Simulation summary

Task: estimate the r2SCAN result for monoclinic K2Li3IrO6 (C2/m).
Answer: ΔE_f -1.5 eV/atom

Q: What does r2SCAN give for Sc8MnAl2 (Immm)?
A: The ΔE_f is -0.2 eV/atom.

Q: What does r2SCAN give for tetragonal Zr2TaFe5B2 (P4/mbm)?
A: The ΔE_f is -0.2 eV/atom.

Task: estimate the r2SCAN result for monoclinic La8Ag2C (C2/m).
Answer: ΔE_f -0.1 eV/atom

Q: What does r2SCAN give for La4AuIn (P21/m)?
A: The ΔE_f is -0.5 eV/atom.

Task: estimate the r2SCAN+rVV10 result for tetragonal Fr3Cd2Cl7 (I4/mmm).
Answer: ΔE_f -1.9 eV/atom

Q: What does r2SCAN+rVV10 give for C11H11N3O7 (P-1)?
A: The ΔE_f is -0.5 eV/atom.

Q: What does r2SCAN give for Hf2TiIn3 (Cmmm)?
A: The ΔE_f is -0.3 eV/atom.